Computed values

## Mg4AgGa5 (P4/mmm)
r²SCAN+SOC results
remark: doubtful: it includes the strain energy of another functional's geometry
E_f: -0.09 eV atom⁻¹

## Cd4MgS3Se2 (Cm)
SevenNet-0 (machine-learned potential) results
E_f: -0.77 eV atom⁻¹

## CdGa2SiAs4 (I-42m)
rSCAN results
remark: doubtful: it includes the strain energy of another functional's geometry
E_f: -0.32 eV atom⁻¹

## Hf2Ti2SSe7 (P3m1)
LDA results
remark: doubtful: it includes the strain energy of another functional's geometry
E_f: -1.31 eV atom⁻¹

## Zr3Nb2N5 (C2/m)
r2SCAN results
E_f: -1.63 eV atom⁻¹

## NiPdIr4Si4 (C2/m)
SevenNet-l3i5 (machine-learned potential) results
E_f: -0.58 eV atom⁻¹

## ZnPb3Si2 (Pn-3m)
TM results
E_f: 0.45 eV atom⁻¹

## ThPt2B2C (I4/mmm)
SOGGA results
remark: doubtful: it includes the strain energy of another functional's geometry
E_f: -0.67 eV atom⁻¹

## Sc3SiSe2 (C2/c)
r2SCAN results
E_f: -1.56 eV atom⁻¹

## monoclinic lanthanum tantalate (P21/c)
r2SCAN results
E_f: -3.52 eV atom⁻¹

## VPd (Pnma)
r2SCAN results
E_f: -0.14 eV atom⁻¹

## Zr2Ge (P-62m)
PBEsol results
E_f: -0.77 eV atom⁻¹